| compound | symmetry | case | method | result |
|---|---|---|---|---|
| Cu2InAlS3Se | P1 | - | PET-MAD-S 1.6 (machine-learned potential) | lowest ω_opt(Γ) (< 0 if imaginary) 61.21 1/cm |
| 3R-copper indium oxide | - | -1.5% uniaxial strain along [11-20] | AM05 | E(ε) − E(0) 1.411 meV atom⁻¹; uniaxial stress σ (positive in tension) -2.009 GPa |
| Ba2Zn3 | P-3m1 | - | PBEsol | volume per atom 31.1 Å³/atom |
| CaPdNiP2 | I-4m2 | +2.4% uniaxial strain along [001] | r2SCAN | theoretical energy band gap 0.00 eV |